First-principles data

N–Mg pair (neutral atoms, isolated), lowest electronic state found
functional: scalar-relativistic r²SCAN
HOMO energy at 0.07 Å: -2.06 eV
HOMO energy at 0.1 Å: -1.96 eV
HOMO energy at 0.125 Å: -1.77 eV
HOMO energy at 0.15 Å: -2.54 eV
HOMO energy at 0.2 Å: -8.91 eV
HOMO energy at 0.25 Å: -7.40 eV

Br–Bi pair (neutral atoms, isolated), lowest electronic state found
functional: scalar-relativistic r²SCAN
HOMO energy at 2.4 Å: -5.21 eV

Ge–In pair (neutral atoms, isolated), lowest electronic state found
functional: scalar-relativistic r²SCAN
HOMO energy at 0.3 Å: -5.60 eV
HOMO energy at 0.35 Å: -2.53 eV
HOMO energy at 0.4 Å: -4.60 eV
HOMO energy at 0.5 Å: -2.32 eV
HOMO energy at 0.6 Å: -2.33 eV
HOMO energy at 0.7 Å: -1.68 eV

Ne–Sc pair (neutral atoms, isolated), lowest electronic state found
functional: scalar-relativistic r²SCAN
HOMO energy at 1.5 Å: -3.25 eV
HOMO energy at 1.6 Å: -3.33 eV
HOMO energy at 1.8 Å: -3.48 eV
HOMO energy at 2 Å: -3.51 eV
HOMO energy at 2.2 Å: -3.33 eV
HOMO energy at 2.4 Å: -3.45 eV